First-principles data

compound; symmetry; system; method; cleaving energy [J/m2]
CdI2-type silicon disulfide; -; two-dimensional crystal, 2-layer-thick film; DFT-LDA; 0.2
PtTa2S6; C2/m; sheet, 1 layer; rVV10; 0.4